Calculated properties

| compound | space group | theory | remark | result |
|---|---|---|---|---|
| Pb3CdTeSe3 | No. 221 | HSE06 with spin-orbit coupling | - | SOC-induced band gap narrowing (HSE06) 0.00 eV |
| Rh2WO7 | No. 14 | r2SCAN+rVV10 | the magnetic order is undecided | maximum local magnetic moment 0.44 Bohr magnetons; μ_0M_s 0.21 T; absolute value of the spin polarization at EF 4 %; ferromagnetic stabilization energy relative to the lowest competing magnetic order 1 meV per magnetic atom |
| SrZr2VN5 | No. 44 | r²SCAN | - | ΔHf -1.45 eV atom⁻¹ |
| CeMnO3 perovskite | No. 62 | r2SCAN+U | - | ΔHf -3.00 eV atom⁻¹ |